First-principles data

TaCo₄Al₃ in I4/mmm by r2SCAN meta-GGA => magnetisation 0.27 T, spin polarisation at Fermi level 45 %
Na2NpCl6 in P42/mnm by r²SCAN+rVV10 => magnetisation 0.14 T
Mn₃Fe₂W(PO₄)₆ in P1 by r²SCAN+U => magnetisation 0.34 T
Ti₃Ni₁₂Ga in P6̄m2 by r2SCAN meta-GGA => magnetisation 0.036 T, spin polarisation at Fermi level -74 %
Ba₂PuSbO₆ in I4/m by r2SCAN meta-GGA => magnetisation 0.37 T
KLi2CeI6 in R3 by r²SCAN+U => magnetisation 0.030 T
Sr₂CeCrO₆ in P2₁/c by r²SCAN+U => magnetisation 0.17 T
MnTa₃S₆ in P6₃22 by r2SCAN meta-GGA => magnetisation 0.28 T, spin polarisation at Fermi level 42 %
CrMnFe₂N in P4/mmm by r2SCAN meta-GGA => magnetisation 1.08 T, spin polarisation at Fermi level -64 %
FeRh₅Al₄ in P4/mmm by r2SCAN meta-GGA => magnetisation 0.38 T, spin polarisation at Fermi level -28 %
K₂NaPbF₈ in P2/m by r2SCAN meta-GGA => magnetisation 0.060 T
CsCrTiF₆ in C2 by r²SCAN+U => magnetisation 0.39 T
CaCu₃Ga₂Ru₂O₁₂ in C2/m by r²SCAN+U => magnetisation 0.17 T
SrLa₇Mn₈O₂₄ in Pm3̄m by r²SCAN+U => magnetisation 0.76 T, spin polarisation at Fermi level 100 %
Y₆Si₂C in P2₁/c by r2SCAN meta-GGA => magnetisation 0.17 T, spin polarisation at Fermi level -27 %
Ba₂AmIrO₆ in Fm3̄m by r2SCAN meta-GGA => magnetisation 0.31 T, spin polarisation at Fermi level 100 %